Calculations on gaseous GeH3I (name: iodogermane) with binary-encounter-Bethe (BEB) theory on G0W0 levels//ωB97X-D3(BJ) (remark: not checked against measurements) yield a total electron-impact ionization cross section at 10 eV of 0.0496 Å², a total electron-impact ionization cross section at 12 eV of 0.941 Å², a total electron-impact ionization cross section at 15 eV of 2.85 Å², a total electron-impact ionization cross section at 20 eV of 5.59 Å², a total electron-impact ionization cross section at 30 eV of 8.81 Å² and a total electron-impact ionization cross section at 50 eV of 10.5 Å².

With r2SCAN, we obtain for AlN (space group P6_3mc) doped with 6.7×10²⁰ cm⁻³ of Te replacing 1.39% of the N atoms (neutral-dopant supercell, cell held at the pristine r2SCAN lattice, mirror-only site symmetry, spin-orbit coupling omitted) (remark: not checked against measurements; the valence band edge is ill-defined) a calculated mean energy of the second-lowest majority-spin impurity band in the gap (above the valence band edge) of 3.83 eV, a calculated bottom of the second-lowest majority-spin impurity band in the gap (above the valence band edge) of 3.72 eV, a calculated top of the second-lowest majority-spin impurity band in the gap (above the valence band edge) of 3.87 eV, a filling of the second-lowest majority-spin impurity band in the gap of 100 %, a share on Te of the second-lowest majority-spin impurity band in the gap of 0.0 % and a share on Te's neighbors of the second-lowest majority-spin impurity band in the gap of 24 %.

Calculations on the decomposition of surface-bound SiH$_{2}$I$_{2}$ to surface-bound SiH$_{2}$I and I on Si-terminated TaSi$_{2}$(10-12) bearing an I precoverage of 6.5 per nm² (1.53 nm² surface supercell) with rev-vdW-DF2 (remark: this method missed its lab check on clean surfaces' barriers; the barrier may be far too high, as the path may not begin at the reactant's lowest pose; the layer rearranges into a higher form than its reference, and a lower one may exist; the search may have missed a lower arrangement of the layer; any barrier to entering the layer is left out) yield an energy of the transition state relative to the gas-phase reactant of 1.75 eV.

With HISS, we obtain for an O vacancy with added S near the interface of amorphous SiO2 on amorphous InGaZnO4 (0.8 Å into the amorphous InGaZnO4 from interface 1) (remark: one site in one model; a metastable level in HSE06; includes a wider rearrangement of the stack; the same calculation in HSE06 missed its lab check) a transition level above valence band of amorphous InGaZnO4 (+3/+2) of 2.09 eV.

With PBEsol, we obtain for perovskite (BaTiO$_{3}$)_8 containing 3 Ba-site Nd and 3 Ti-site Al (SQS, no configurational averaging, zero stress, space group: P1, pseudocubic axes: a ≤ b ≤ c) (remark: the same calculation in r2SCAN+rVV10 missed its lab check; the cell is polar, so this may be a frozen ferroelectric's response) a soft-mode frequency along a of 147 cm-1, a soft-mode frequency along b of 47 cm-1, a soft-mode frequency along c of 63 cm-1, a soft-mode share of the ionic permittivity along a of 0.24, a soft-mode share of the ionic permittivity along b of 0.85 and a soft-mode share of the ionic permittivity along c of 0.17.

Calculations on interstitial Au in amorphous Ti$_{47}$N$_{33}$O$_{20}$ (starting positions at the largest voids, after relaxation, mean over sites) with r2SCAN (remark: not checked against measurements; a learned potential made the glass) yield a solution energy (against bulk Au) of 1.63 eV.

With LAK with a full core hole on r2SCAN geometries, we obtain for an O atom (neighbours Zn at 1.96 Å (which has 4 O), In at 2.02 Å (4 O), In at 2.08 Å (5 O)) in amorphous In-Ga-Zn oxide (In:Ga:Zn = 2:3:1) (defect-free, quenched sample 7, 1 eV broadening, energy scale calibrated to ZnO's measured peak) (remark: such values missed their lab check; a learned potential made the glass) a peak energy of the O K-edge absorption (5th of 5 peaks) of 546.9 eV.

With rev-vdW-DF2, we obtain for an ordered monolayer of the amine C10H6F17N (R-NH2 → RNH2*, R = 1H,1H,2H,2H-perfluorodecyl) on bare Cu(100) surface (3.16 × 10¹⁴ molecules/cm², 1 per cell) (remark: this kind of calculation missed its lab check; such changes were mostly too negative) a change in work function on coating of -0.79 eV.

With B2GP-PLYP-D3(BJ)//ωB97X-D3(BJ), we obtain for the gas-phase dissociative electron attachment e⁻ + Sc(NMe2)2(OH) → Sc(NMe2)(OH)⁻ + NMe2 (remark: not checked against measurements) a thermochemical threshold energy at 0 K of 3.15 eV.

With r2SCAN+rVV10, we obtain for a 6-layer MoS$_{2}$ multilayer stacked AbA BcB CaC AbA CaC AbA from the bottom up (site order: bottom to top, uppercase = anion) (remark: not checked against measurements) a mean electrostatic potential at layer 2's atoms minus layer 1's (from the bottom) of -46.8 mV, an electron transfer upward from layer 1 to layer 2 of 1.67 ×10¹² cm⁻², a mean electrostatic potential at layer 3's atoms minus layer 2's (from the bottom) of -56.0 mV, an electron transfer upward from layer 2 to layer 3 of 1.76 ×10¹² cm⁻², a mean electrostatic potential at layer 4's atoms minus layer 3's (from the bottom) of -55.1 mV and an electron transfer upward from layer 3 to layer 4 of 1.78 ×10¹² cm⁻².

With RPBE on rescaled r2SCAN geometries, we obtain for a free-standing 1.08 nm diameter [2-1-10] nanowire of niobium disilicide (space group P6$_{2}$22) (Nb$_{10}$Si$_{20}$ per period, 30 atoms in total) (remark: partly reconstructed from the ideal cut; functionals differ widely on its moments; its moments gain little, and may vanish with more k-points) a largest atomic magnetic moment of 0.00 μB.

With ωB97M-V/SMD//B3LYP-D4, we obtain for the second transition state in the aqueous cleavage of the Si-C bond of Si(OH)2F-CH3 (a cluster model of a low-k organosilicate) by two HF (3 further explicit waters, etchant at 1 mol/L, its parts already together, associative path; at this point: Si-F forms and 2 H transfers) a Si-C Wiberg bond order (bond to the leaving group) of 0.80, an intrinsic atomic orbital charge on the central Si of 1.88 e, an intrinsic atomic orbital charge on the leaving C of -0.93 e and a Si-F Wiberg bond order (forming bond) of 0.14.

Calculations on a free-standing (100) film of 6 cation layers cut from β (C2/m) Ga2O3 (indexed on a 12.2 × 3.0 × 5.8 Å cell, 2×1 cell, bare, doped with 2 N for O and 1 O vacancy per 35 Å² cell, dopants in the outermost cation layer) with r2SCAN+rVV10 (remark: not checked against measurements) yield a mean change on doping in the bond vectors of cation layer 1 (counted from the face near the dopants) of 0.65 Å, a mean change on doping in the bond vectors of cation layer 2 (counted from the face near the dopants) of 0.06 Å, a mean change on doping in the bond vectors of cation layer 3 (counted from the face near the dopants) of 0.01 Å, a mean change on doping in the bond vectors of cation layer 4 (counted from the face near the dopants) of 0.00 Å, a mean change on doping in the bond vectors of cation layer 5 (counted from the face near the dopants) of 0.00 Å and a mean change on doping in the bond vectors of cation layer 6 (counted from the face near the dopants) of 0.00 Å.

With RPBE on rescaled r2SCAN geometries, we obtain for an O interstitial defect in zirconium diboride (space group P6/mmm) (preferred site, O from H$_{2}$O with H$_{2}$ evolution) (remark: not checked against measurements) a solution energy (without zero-point energy) of 4.15 eV and a solution energy (with zero-point energy from r2SCAN) of 3.98 eV.

Calculations on O vacancy in amorphous Ga–Zn–O with a cation ratio Ga:Zn of 1:5 (per-site values, averaged) with HISS (remark: a learned potential made the glass; not checked against measurements) yield a transition level below conduction band (+2/0) of 0.60 eV.

With r2SCAN, we obtain for an H atom (neighbours Zn at 1.68 Å (which has 3 O), In at 2.21 Å (5 O); nearest O at 2.59 and 2.86 Å) at an O vacancy holding one H (charge +1; as H on metal; the missing O was bonded to 2 In and 2 Zn; nearest metals Zn at 1.9 Å, In at 2.2 Å, In at 2.4 Å, Zn at 2.7 Å and Zn at 3.6 Å) in amorphous In-Zn oxide (In:Zn = 1:5) (remark: such values missed their lab check, which had only other elements; a learned potential made the glass) a quadrupole coupling C_Q of ²H of 0.049 MHz and a field-gradient asymmetry η of 0.31.